Simulation summary

We ran ωB97M-V/SMD//B3LYP-D4 with no outer waters on aqueous [Fe(C2H7NO)(H2O)4]²⁺ (octahedral, quintet, ligand bound by 1 alcohol OH and 1 amine N, protonated at coordinated alcohol O; ligand, in any protonation state: ethanolamine) and found that its WBI(Fe–N_amine) is 0.22, its Wiberg bond order from Fe to the ligand's alcohol OH is 0.13, its smallest Fe–O(water) Wiberg bond index (WBI) is 0.15 and its WBI_max(Fe–OH₂) is 0.17.